Calculated properties

Q: What does DFT-r2SCAN give for Ba2GaGe3 [Fmmm]?
A: The colour CIELAB (L*) is 70, the colour CIELAB (a*) is -8, the colour CIELAB (b*) is 0.00 and the colour CIELAB (C*) is 8.

Task: estimate the DFT-r2SCAN result for TiNi4Ir [F-43m].
Answer: colour CIELAB (L*) 84, colour CIELAB (a*) 1, colour CIELAB (b*) 0.00 and colour CIELAB (C*) 1

Q: What does DFT-r2SCAN give for Ca3NiGa3Si2 [P-62m]?
A: The colour CIELAB (L*) is 81, the colour CIELAB (a*) is -3, the colour CIELAB (b*) is 7 and the colour CIELAB (C*) is 8.

Task: estimate the DFT-r2SCAN result for Sr5LaMg6 [Immm].
Answer: colour CIELAB (L*) 80, colour CIELAB (a*) 3, colour CIELAB (b*) 3 and colour CIELAB (C*) 4

Task: estimate the DFT-r2SCAN result for Y3Pd3Zn8 [Immm].
Answer: colour CIELAB (L*) 83, colour CIELAB (a*) -1, colour CIELAB (b*) 4 and colour CIELAB (C*) 4

Task: estimate the DFT-r2SCAN result for Zr5BN4 [I4/m].
Answer: colour CIELAB (L*) 64, colour CIELAB (a*) 9, colour CIELAB (b*) 7 and colour CIELAB (C*) 11

Q: What does DFT-r2SCAN give for SrCaPd [P21/c]?
A: The colour CIELAB (L*) is 79, the colour CIELAB (a*) is 1, the colour CIELAB (b*) is 18 and the colour CIELAB (C*) is 18.

Q: What does DFT-r2SCAN give for ScAgZn14 [Amm2]?
A: The colour CIELAB (L*) is 89, the colour CIELAB (a*) is -1, the colour CIELAB (b*) is -2 and the colour CIELAB (C*) is 2.

Q: What does DFT-r2SCAN give for P [Imma]?
A: The colour CIELAB (L*) is 84, the colour CIELAB (a*) is -1, the colour CIELAB (b*) is 1 and the colour CIELAB (C*) is 2.

Q: What does DFT-r2SCAN give for La4Ga3 [R-3m]?
A: The colour CIELAB (L*) is 80, the colour CIELAB (a*) is 2, the colour CIELAB (b*) is -3 and the colour CIELAB (C*) is 4.

Task: estimate the DFT-r2SCAN result for HfAu2Zn [Fm-3m].
Answer: colour CIELAB (L*) 75, colour CIELAB (a*) -4, colour CIELAB (b*) 4 and colour CIELAB (C*) 6

Task: estimate the DFT-r2SCAN result for SrIrGa3Al [Pmma].
Answer: colour CIELAB (L*) 79, colour CIELAB (a*) 0.00, colour CIELAB (b*) -1 and colour CIELAB (C*) 1

Task: estimate the DFT-r2SCAN result for ZrRhSn [P-62c].
Answer: colour CIELAB (L*) 78, colour CIELAB (a*) -3, colour CIELAB (b*) 5 and colour CIELAB (C*) 6

Q: What does r2SCAN+rVV10 give for La3MgBi5 [P63/mcm]?
A: The colour CIELAB (L*) is 76, the colour CIELAB (a*) is 0.00, the colour CIELAB (b*) is 0.00 and the colour CIELAB (C*) is 0.00.

Task: estimate the DFT-r2SCAN result for PtAgZn6 [P-6m2].
Answer: colour CIELAB (L*) 78, colour CIELAB (a*) 17, colour CIELAB (b*) -4 and colour CIELAB (C*) 18

Q: What does DFT-r2SCAN give for RhPd3Si2 [Pmc21]?
A: The colour CIELAB (L*) is 76, the colour CIELAB (a*) is -1, the colour CIELAB (b*) is 3 and the colour CIELAB (C*) is 3.

Task: estimate the DFT-r2SCAN result for Ni2RhCu [I4/mmm].
Answer: colour CIELAB (L*) 87, colour CIELAB (a*) -1, colour CIELAB (b*) 5 and colour CIELAB (C*) 5

Q: What does DFT-r2SCAN give for Sc4AlC2S [P-6m2]?
A: The colour CIELAB (L*) is 69, the colour CIELAB (a*) is 0.00, the colour CIELAB (b*) is 5 and the colour CIELAB (C*) is 5.

Q: What does DFT-r2SCAN give for SrMg5Zn3 [Cmcm]?
A: The colour CIELAB (L*) is 88, the colour CIELAB (a*) is 2, the colour CIELAB (b*) is 1 and the colour CIELAB (C*) is 2.

Task: estimate the DFT-r2SCAN result for RhPt2Al4 [R-3m].
Answer: colour CIELAB (L*) 81, colour CIELAB (a*) -4, colour CIELAB (b*) 11 and colour CIELAB (C*) 12

Q: What does DFT-r2SCAN give for Sc2PtZn [P4/mmm]?
A: The colour CIELAB (L*) is 73, the colour CIELAB (a*) is 6, the colour CIELAB (b*) is 12 and the colour CIELAB (C*) is 13.

Task: estimate the DFT-r2SCAN result for Nb2B [I4/mcm].
Answer: colour CIELAB (L*) 80, colour CIELAB (a*) -1, colour CIELAB (b*) 3 and colour CIELAB (C*) 3

Q: What does DFT-r2SCAN give for Ti4CrGa3 [I4/mmm]?
A: The colour CIELAB (L*) is 80, the colour CIELAB (a*) is 1, the colour CIELAB (b*) is 1 and the colour CIELAB (C*) is 1.

Task: estimate the DFT-r2SCAN result for Pt3Zn [C2/m].
Answer: colour CIELAB (L*) 84, colour CIELAB (a*) 1, colour CIELAB (b*) 4 and colour CIELAB (C*) 4

Task: estimate the DFT-r2SCAN result for Ti3MoGa2C2 [P3m1].
Answer: colour CIELAB (L*) 76, colour CIELAB (a*) -1, colour CIELAB (b*) 0.00 and colour CIELAB (C*) 1

Task: estimate the DFT-r2SCAN result for Hf6Rh7Ga16 [Fm-3m].
Answer: colour CIELAB (L*) 77, colour CIELAB (a*) -5, colour CIELAB (b*) 2 and colour CIELAB (C*) 5

Q: What does r2SCAN+rVV10 give for Ba2Ge2Bi [P4/mbm]?
A: The colour CIELAB (L*) is 77, the colour CIELAB (a*) is -4, the colour CIELAB (b*) is 6 and the colour CIELAB (C*) is 7.

Task: estimate the DFT-r2SCAN result for Sc2PdIn [P4/mmm].
Answer: colour CIELAB (L*) 74, colour CIELAB (a*) 1, colour CIELAB (b*) 8 and colour CIELAB (C*) 8

Q: What does r2SCAN+rVV10 give for La3TiSb5 [P63/mcm]?
A: The colour CIELAB (L*) is 74, the colour CIELAB (a*) is 4, the colour CIELAB (b*) is -1 and the colour CIELAB (C*) is 4.

Task: estimate the DFT-r2SCAN result for CaPd2Ag4 [I4/mmm].
Answer: colour CIELAB (L*) 80, colour CIELAB (a*) 3, colour CIELAB (b*) 8 and colour CIELAB (C*) 9

Q: What does DFT-r2SCAN give for Mg4Pt3Ag [R-3m]?
A: The colour CIELAB (L*) is 86, the colour CIELAB (a*) is -1, the colour CIELAB (b*) is 0.00 and the colour CIELAB (C*) is 1.

Task: estimate the DFT-r2SCAN result for Hf3CoAl3Si2 [P-62m].
Answer: colour CIELAB (L*) 78, colour CIELAB (a*) 0.00, colour CIELAB (b*) 2 and colour CIELAB (C*) 2